DFT results

AlNbO6Sr2 [I4/m], substitutional Cl impurity at the O site (site 1 of 2), substituted fraction x = 1/24
functional: r²SCAN
remark: doubtful
substitution energy: 5.10 eV

Al3Cu2NiScY2 [Amm2], substitutional Pd impurity at the Cu site, substituted fraction x = 1/8
functional: GGA-PBEsol
substitution energy: -1.24 eV

L12 FePt3 [Pm-3m], Li substituting for Pt, 1 in 24
functional: GGA-PBEsol
remark: not the ground state
substitution energy: -0.44 eV

L12 Ni3Fe [Pm-3m], Hf substituting for Fe, 1 in 8
functional: r²SCAN
remark: doubtful
substitution energy: -0.58 eV